First-principles data

formula	symmetry	theory	ΔH_f [eV/atom]	expt.
CrPbO4	Cmmm	PBEsol	-1.3	CrPbO4 (P21/c): formation enthalpy = -930.9 kJ/mol (298.15 K)